First-principles data

We ran DFT-r2SCAN on HfIrCoIn (space group Imm2) and found that its magnetic moment per atom is 0.26 Bohr magnetons per atom.

When ZnGa2SiAs4 (space group I-42m) is calculated with DFT-PBEsol, the bulk modulus B is 72 GPa.

We ran PBEsol+D3(BJ) on the neutral gallium vacancy (site 4 of 5) in Ga5Al2Sb7 (space group R3m) (42-atom cell, from the pure elements) (remark: doubtful: it includes the strain energy of another functional's geometry) and found that its formation energy is 2.35 eV.

We ran DFT-HSE06 on tungsten replacing molybdenum (site 2 of 2) in VMo2TaS8 (space group Pmm2) (1 in 4) and found that its electronic density of states near the Fermi level (within about 0.4 eV) is 0.292 states/eV per atom.

When tellurium replacing iodine in RbAgI2 (space group I-4m2) (1 in 18) is calculated with DD-RSH-CAM (remark: doubtful), the computed maximum bandgap in the neighbourhood of the Fermi energy is 2.377 eV.

When V4PS8 (space group F-43m) is calculated with OFR2, the electronic density of states near the Fermi level (within about 0.4 eV) is 0.502 states/eV per atom, the spin polarization near EF is -28.71 % and the largest local magnetic moment (spin contribution) is 0.859 Bohr magnetons.

We ran DFT-r2SCAN on a Cs2ZnSnTe4(100) slab (space group I-42m) (13.5 Å film) and found that its CBM depth below vacuum is 3.85 eV.

When Sc5Sb2As2S (space group Imm2) is calculated with rMS-RPBEl (remark: doubtful: it includes the strain energy of another functional's geometry), the ΔEf is -1.28 eV/atom.

When Nb5VW4 (space group P4/mmm) is calculated with SevenNet-0 (machine-learned potential), the lowest q = 0 optical phonon frequency ν_opt (minus sign if imaginary) is 32.64 1/cm.

We ran rVV10 on ZrFe4Si2 (space group P4_2/mnm) and found that its magnetic moment per atom is 0.42 Bohr magnetons per atom.

When Ni6AgBi (space group P4/mmm) is calculated with DFT-HSE06 (remark: doubtful), the volume is 13.3 Å³ per atom.

When Cr5Co (space group Cmmm) is calculated with DFT-PBEsol (remark: doubtful), the electronic density of states near the Fermi level (within about 0.2 eV) is 0.768 states/eV per atom, the spin polarization near EF is 41.65 %, the isotropic shear modulus μ (Hill approximation) is 126.1 GPa, the VRH-averaged elastic modulus E is 322.6 GPa, the largest local magnetic moment (spin contribution) is 1.132 Bohr magnetons and the VRH Poisson's ratio is 0.280.